Compound	Symmetry	Theory	Highest mode slope [cm-1/GPa]	Highest mode Gruneisen parameter	Least Gruneisen parameter of modes from 50 cm-1	Bulk modulus [GPa]
strontium copper borate (SrCu$_{2}$(BO$_{3}$)$_{2}$)	No. 121	r2SCAN	5.9	0.26	-0.7	61
Mg$_{4}$Sb$_{2}$O$_{9}$	No. 165	r2SCAN	4.9	1.03	0.46	156
AuGa$_{2}$	No. 225	r2SCAN	4.0	2.40	2.0	89
cubic argentous oxide	-	r2SCAN	11.1	1.68	-0.6	83